First-principles data

| compound | method | result |
|---|---|---|
| gas-phase ligand-exchange reaction TaH(CH₃)₃Cl + SiH₄ → TaH₂(CH₃)₃ + SiH₃Cl | ωB97X-D3(BJ) | Ta-H bond length in the first product (bond formed by the reaction) 1.77 Å; Mayer bond order of the new Ta-H bond in the first product 0.97; net atomic charge of Ta in the first product by Hirshfeld partitioning 0.64 e; d(Si–Cl) of the new bond in the second product 2.05 Å; Si–Cl Mayer bond order in the second product (new bond) 1.13; Si Hirshfeld charge (product 2) 0.34 e |
| gas-phase ligand-exchange reaction TaHF₄ + BH₃ → TaH₂F₃ + BH₂F | ωB97X-D3(BJ) | Ta-H bond length in the first product (bond formed by the reaction) 1.75 Å; Mayer bond order of the new Ta-H bond in the first product 0.97; net atomic charge of Ta in the first product by Hirshfeld partitioning 0.84 e; d(B–F) of the new bond in the second product 1.32 Å; B–F Mayer bond order in the second product (new bond) 1.21; B Hirshfeld charge (product 2) 0.26 e |